Computed values

Within r2SCAN, the (103) facet of stannite-type Cu2MnSnSe4 (terminated by a half-occupied layer of Mn, with Se beneath) is found to have a m_loc of the uppermost Mn sites of 4.02 μ_B.
The (101) facet of AgPtGaO4 in Imma, orthorhombic (Ag-terminated, with 3 O beneath, from the bulk band edges) was studied in HSE06, where its ionisation energy equals 7.0 eV.
The (11-20) facet of delafossite YCuO2 in R-3m, rhombohedral (YCuO2-terminated, with YCuO2 beneath, from the bulk band edges) was studied in HSE06, where its ionisation energy equals 4.8 eV.
Within r2SCAN+rVV10, a neutral F vacancy in Sb3O2F5 in P2/c, monoclinic (4g position, fractional coordinates 0.16, 0.23, 0.95, F-rich chemical potential) is found to have an E_f (unrelaxed) of 4.84 eV and a total magnetic moment change ΔM of 1 μ_B.
A S atom occupying a N lattice site adjacent to a B atom occupying a Ga lattice site in GaN was studied in r2SCAN, where its association energy (> 0 is attractive) for B_Ga^0 + S_N^+ → (B_Ga-S_N)^+ equals 0.77 eV.
Within r2SCAN, a self-trapped hole (STH) in Mg6Se5S in C2/m, monoclinic is found to have a polaron binding energy of 0.02 eV, an E_t − E_v of 0.81 eV and a distortion energy E_dist of 0.79 eV.
Within r2SCAN, the (010) facet of TiFeSi in Amm2, orthorhombic (Ti-terminated, with Si beneath) is found to have an electron work function of 3.9 eV.
Within r2SCAN+rVV10 with HSE06 band edges, a Tm atom occupying a Hg lattice site in ordered Hg0.25Cd0.75Te in P-4m2, tetragonal (remark: 4f levels left out) is found to have a (+/0) charge transition level below the CBM of 0.01 eV.
Within r2SCAN with HSE06 band edges, a F vacancy in ordered Ba0.25Sr0.75F2 in Pm-3m, cubic (under the most favorable growth conditions for the defect) is found to have a formation energy with the Fermi level at midgap of -2.00 eV.
Within r2SCAN, a neutral Ru vacancy in ZrRu3C in Pm-3m, cubic (at the Ru-rich extreme) is found to have an energy of formation of 1.3 eV.
The (11-1) facet of MgB2S4O16 in C2/c, monoclinic (O-terminated, with O, O, S and MgO beneath, from the bulk band edges) was studied in HSE06, where its electron affinity equals 2.4 eV.
Within r2SCAN+U, the (01-1) surface of BaTi10O20 in P-1 (ending in Ba over 5 O, from the bulk band edges) is found to have an ionisation energy of 3.9 eV.
Within r2SCAN, the (21-34) facet of Y3AlO6 in R-3, rhombohedral (Y2O3-terminated, with YO3 beneath) is found to have a surface energy σ of 1.3 J/m^2.
The (010) facet of triclinic Ag2Mo2O7 (terminated by 2 O, with O beneath) was studied in r2SCAN, where its surface energy σ equals 0.4 J/m^2.
A Co interstitial in 2H-WS2 in P63/mmc, hexagonal was studied in r2SCAN+rVV10 with HSE06 band edges, where its zero-phonon line energy E_ZPL for capture of a hole by the defect with charge -1 equals 0.89 eV, its structural relaxation energy after a defect of charge -1 captures a hole equals 0.10 eV, its ⟨ħω⟩ (h⁺ capture, initial q = -1) equals 37 meV, its lower-bound Huang-Rhys factor for capture of a hole by the defect with charge -1 equals 2.6, its classical NMP hole-capture barrier (initial charge state -1) equals 1.61 eV and its emission peak energy for radiative hole capture in charge state -1 equals 0.79 eV.
An O vacancy in Sr9Cu2Zn4O14 in C2/m, monoclinic (lattice site 4i, frac. coords [0.08, 0, 0.59]) was studied in DD-RSH-CAM, where its (2+/+) charge transition level above the VBM equals 2.55 eV, its (2+/+) charge transition level below the CBM equals 2.24 eV, its (+/0) charge transition level above the VBM equals 2.97 eV, its (+/0) charge transition level below the CBM equals 1.82 eV, its (0/−) charge transition level above the VBM equals 4.37 eV and its (0/−) charge transition level below the CBM equals 0.42 eV.